formula & space group & case & functional & remark & result \\
\hline
GaAg$_{3}$ & Pm-3m & - & rev-vdW-DF2 & - & electronic density of states near the Fermi level (within about 0.2 eV) 0.324 states/eV per atom \\
TiZrSnS$_{6}$ & Cm & -0.8% biaxial strain parallel to (001) & r²SCAN+D3(BJ) & without LO-TO splitting & highest optical phonon frequency at Γ 365 1/cm \\
CaBi$_{2}$O$_{6}$ & P-31m & +0.5% biaxial strain parallel to (0001) & BLYP+D3(BJ) & doubtful: it relaxed to a cell whose proportions differ from the given one's by over 8%; without LO-TO splitting & highest optical phonon frequency at Γ 525 1/cm \\
isoferroplatinum (FePt$_{3}$) & - & - & DFT-r2SCAN & not the ground state; without LO-TO splitting & highest optical phonon frequency at Γ 187 1/cm \\